Task: estimate the r²SCAN result for the (001) surface of CaYMg6 [P4/mmm].
Answer: surface energy σ 0.74 J/m2

Task: estimate the r²SCAN result for ordered Rb0.5K0.5Cl(21-34) surface [No. 166].
Answer: surface energy σ 0.22 J/m2